Simulation summary

compound, method, remark, binding energy of the free neutral atom to the sheet (positive if bound) [eV]
Si_ad on free-standing ML phosphorene, r²SCAN+rVV10, not checked against measurements, 2.89